Calculated properties

According to GGA-PBEsol, rhombohedral ScGaAl2O6 (R32) (R32 order with 75% unlike pairs) has an average volume per atom of 10 Å^3/atom. At the GGA-PBE level, cinnabar-type cadmium telluride (+1.5% biaxial strain in the (0001) plane, other dimensions held) shows a mean nearest-neighbour distance of 2.910 Å, a shortest center-to-vertex distance in the Te coordination polyhedron of 2.910 Å and a distance from Te to its farthest first-shell neighbor of 2.917 Å.